ErNiB4 (Pbam)
functional: r2SCAN
remark: 4f moments left out
total magnetic moment per atom: 0.00 μ_B/atom

tetragonal Th2NiC2 (I4/mmm)
functional: r2SCAN+rVV10
total magnetic moment per atom: 0.00 μ_B/atom

orthorhombic Ho3Ir (Pnma)
functional: r2SCAN
remark: 4f moments left out
total magnetic moment per atom: 0.00 μ_B/atom

tetragonal ThOsSi (P4/nmm)
functional: r2SCAN
total magnetic moment per atom: 0.07 μ_B/atom

rhombohedral La2SnI2 (R-3m)
functional: vdW-DF3-opt2
total magnetic moment per atom: 0.00 μ_B/atom

monoclinic UTiO5 (C2/c)
functional: r2SCAN+rVV10
total magnetic moment per atom: 0.00 μ_B/atom

NiInSb (R-3m)
functional: r2SCAN
total magnetic moment per atom: 0.00 μ_B/atom

CdBrCl (P2/m)
functional: r2SCAN+rVV10
total magnetic moment per atom: 0.00 μ_B/atom

cubic Na2ZnCl4 (Fd-3m)
functional: r2SCAN+rVV10
total magnetic moment per atom: 0.00 μ_B/atom

monoclinic NaInSi2O6 (C2/c)
functional: r2SCAN
total magnetic moment per atom: 0.00 μ_B/atom

orthorhombic Rb4MgCdO4 (I222)
functional: r2SCAN
total magnetic moment per atom: 0.00 μ_B/atom

tetragonal ThPd2GeSi (I4mm)
functional: r2SCAN+rVV10
total magnetic moment per atom: 0.00 μ_B/atom

trigonal SrNbF7 (P312)
functional: r2SCAN
total magnetic moment per atom: 0.00 μ_B/atom

rhombohedral Sr4CdRe2O12 (R-3)
functional: r2SCAN
total magnetic moment per atom: 0.00 μ_B/atom

YNi2Cu3 (P6/mmm)
functional: r2SCAN
total magnetic moment per atom: 0.00 μ_B/atom

CsRbK2F4 (P4/mmm)
functional: BEEF-vdW
total magnetic moment per atom: 0.00 μ_B/atom

tetragonal LiTiO2 (I41/amd)
functional: PBE
total magnetic moment per atom: 0.00 μ_B/atom

hexagonal Mn2RhGe2 (P-6m2)
functional: r2SCAN
total magnetic moment per atom: 0.00 μ_B/atom

tetragonal CdZnTe2 (I-42d)
functional: r2SCAN
total magnetic moment per atom: 0.00 μ_B/atom

orthorhombic BaBe3O4H2 (Ama2)
functional: r2SCAN
total magnetic moment per atom: 0.00 μ_B/atom

orthorhombic SrYPd2 (Pmmn)
functional: LDA
total magnetic moment per atom: 0.00 μ_B/atom

tetragonal InAlS3 (I41/amd)
functional: r2SCAN
total magnetic moment per atom: 0.00 μ_B/atom

tetragonal CeCoSi (P4/nmm)
functional: PBE
total magnetic moment per atom: 0.40 μ_B/atom

tetragonal Na3TlI4 (I4/mmm)
functional: r2SCAN+rVV10
total magnetic moment per atom: 0.00 μ_B/atom